compound; symmetry; case; functional; result
Co5Ge2Si3; No. 123; -; DFT-PBE; "density of states within about 0.2 eV of the Fermi level 0.595 states/eV per atom; spin polarisation near the Fermi level -26.87 %; largest spin moment on one atom 0.666 μB"
PdN6H12O4; No. 12; +1.2% equibiaxial strain in (001); r2SCAN+rVV10; "lattice constant a 10.43 Å; lattice constant b 7.071 Å; lattice constant c 5.896 Å; density 2.222 g/cm³; mean distance to the nearest neighbour 1.120 Å; shortest distance from H to its first shell of neighbours 1.017 Å"
VMoSe4; -; ultrathin sheet; DFT-PBE; work function 5.42 eV
Ti8Si5Ge3; Pm; +3% uniaxial strain along [010]; DFT-PBEsol; volume 15.3 Å³/atom